Simulation summary

Formula & System & Theory & Remark & C$_Q$(⁹¹Zr) [MHz] & η$_{EFG}$ & Integrated spin magnetization in the atom's Voronoi volume [electrons] & Local s-channel spin population (PAW-sphere projection) [electrons] & p contribution to the site's PAW-sphere spin magnetisation [electrons] & d-orbital spin population in the atom's PAW sphere [electrons] \\
\hline
baddeleyite (ZrO$_2$) & Zr-site Bi, charge 0, spin 1/2, about C1 symmetry, nucleus: Zr with 7 O at 2.05 to 2.28 Å, 3.95 Å from the atom with the most spin & HSE06 & this charge is never the stable one & -23.5 & 0.40 & 0.006 & 0.001 & 0.001 & 0.005 \\